RPBE//rev-vdW-DF2 run on CH3CH2I* → C2H5* + I* on Ru(0001) with 1.9 nm⁻² of preadsorbed 1,3-cyclohexadiene, 1.59 nm² cell, chd: 1,3-cyclohexadiene (remark: not checked against measurements) finished: reaction energy (each species adsorbed separately) = -1.18 eV
HSE06-D3(BJ)//r2SCAN+rVV10 run on hydrogen-terminated germanium (110) with one Ge-H bond per top-layer atom, etch step (*Ge)(*GeH)2GeH + H(g) → Ge-H-Ge, with the radical bridging the two atoms whose bond has parted (H• breaking the Ge-Ge chain bond), 1.36 nm² surface cell (remark: not checked against measurements) finished: reaction energy (from the separated reactants to the product) = -0.45 eV
rev-vdW-DF2 run on reaction CHCCHC* → 2 CHC* on Ni/Si-terminated NiSi(010) (axes b < a < c) (remark: not checked against measurements; the surface itself rearranges) finished: reaction energy (each species adsorbed separately) = 0.34 eV
HSE06-D3(BJ)//r2SCAN+rVV10 run on Si(001)-(2×1) with no spectator adsorbates around the reaction site, reaction SiH2Cl* → SiHCl* + H* (decomposition of an adsorbed fragment; the group's H moves to a surface Si atom that is three or more bonds from its site, and its Si atom bonds to a surface Si atom that is two bonds from its site) at the two atoms of one dimer (Si-SiH2Cl and Ge-Cl), 2.36 nm² surface cell (remark: not checked against measurements; a bare dimer is flat rather than buckled in some state; the reference surface relaxed to a lower form) finished: reaction energy = -0.47 eV
rev-vdW-DF2 run on the reaction TiCpCl3* + H* → TiCpCl2* + HCl* on Si/Ti-terminated Ti5Si3(0001) (remark: this method puts whole depositions too far uphill; the program warned about an electronic state; an adsorbate's ring lies on the surface, and has nearly left its metal) finished: reaction energy (each species adsorbed separately) = 1.06 eV
rev-vdW-DF2 run on H2* dissociation to 2 H* on NiAl(110) (Al/Ni termination, 14.9 H/nm² precoverage), surface cell area 0.94 nm² (remark: not checked against measurements; the layer rearranges into a higher form than its reference, and a lower one may exist) finished: reaction energy (each species adsorbed separately) = -0.13 eV
rev-vdW-DF2 run on reaction Hf(NH3)Cp2Cl2* → Hf(HCl)(NH2)Cp2Cl* on Hf/N-terminated HfN(100) (remark: this method puts whole depositions too far uphill; an adsorbate's ring lies on the surface, and has nearly left its metal) finished: reaction energy (each species adsorbed separately) = -0.20 eV
RPBE//r2SCAN+rVV10 run on β-phase Si3N4(0001) with mixed surface termination, 6.0 NH2 plus 6.0 NH per nm², etch step (*N)2SiF2 + HCl(g) → (*N)SiClF2 + *NH (HCl breaking the Si-N back bond; once the site has reacted with 1 HF; the site also has a dative bond to *NH2), 1.50 nm² surface cell (remark: not checked against measurements; other bonds change too) finished: reaction energy (from the separated reactants to the product, at the best site found) = -0.95 eV